Mg-Ti-Cu-Zn compound MgTiCuZn in F-43m, 20 GPa / r2SCAN / volume 13.0 Å³ per atom
ordered MgHf0.5Ti0.5O3 in R3, ε = +1.5% along [0001], all other strain components zero / r2SCAN / static dielectric constant κ 21.2
HfAuZn2 in Immm / r2SCAN / volume 16.2 Å³ per atom
delafossite CuInO2 in R-3m, +2.4% shear strain between [0001] and [1-100] / SevenNet-0 (machine-learned potential) / minimum optical phonon frequency ω_min at the Γ point (imaginary modes negative) 109.4 cm⁻¹
tin silicide (SnSi5) in C2/m / r2SCAN / orientationally averaged effective hole mass (harmonic average) 0.191 m_0
Be3HgS3Se in P3m1 / PBEsol / second-order elastic constant C13 43.94 GPa / second-order elastic constant C33 194.4 GPa / second-order elastic constant C44 35.17 GPa / ν_VRH 0.276 / longitudinal sound velocity vl (polycrystalline) 5.257 km s⁻¹ / transverse acoustic velocity vT in polycrystalline form 2.924 km s⁻¹
Mo3Nb in Cmcm, on the lattice of Ta3Nb / r2SCAN-L / calculated band gap Eg 0.00 eV
Ba2LaSbO6 in Fm-3m / HSE06 / minimum optical phonon frequency ω_min at the Γ point (imaginary modes negative) -114.3 cm⁻¹
ordered SrScIn0.75Ga0.25 in I4mm / r2SCAN / formation enthalpy -0.45 eV/atom
Ag7Cu in Fmmm / EAM (force field) / minimum optical phonon frequency ω_min at the Γ point (imaginary modes negative) 68.51 cm⁻¹
HfWGe2Si2 in P4mm, at the lattice parameters of NbWGe2Si2 / WC / N(E) within ~0.2 eV of EF 0.299 states/eV per atom
YAlWO6 in P312 / AK13 / mean high-frequency relative permittivity 4.002 / static refractive index n(0) averaged over directions 2.001 / optical birefringence (extraordinary minus ordinary) -0.092